Computed values

NbSi2 film grown by thermal ALD from sequential Nb(CH3O)5 and SiH2I2 exposures, in that order, on Si-terminated NbSi2(10-12), doses: 10 Pa for 2 s then 100 Pa for 10 s, with 5 s purges
functional: a mean-field microkinetic model on optB88-vdW//rev-vdW-DF2 (worse than guessing on published processes)
remark: this model missed its lab check; growth from the precursor alone may be false; the model has no sink for the precursor's carbon, so any that stays limits growth; some by-products' volatility is assumed; saturation is unsure, as dense layers rebuild the surface; no growth of NbSi2, with solid SiO2 favoured; that may be false, as this functional puts deposition too far uphill; not yet steady
net GPC (Nb, 200 °C): 0.00 atoms/nm²
net GPC (Si, 200 °C): 0.00 atoms/nm²